Calculated properties

Task: estimate the DFT-HSE06 result for Sr on Hf's site next to W on Hf's site in monoclinic HfO2 (P21/c) (charge +1, spin 1/2, about C1 symmetry, nucleus: Sr with 7 O at 2.33 to 2.47 Å, part of the defect, 2.37 Å from the atom with the most spin) (remark: this charge is never the stable one; the isotropic part lacks core polarization).
Answer: isotropic hyperfine interaction constant A_iso for ⁸⁷Sr -16.2 MHz and axial hyperfine constant b(⁸⁷Sr) (with A∥ = a + 2b) -5.20 MHz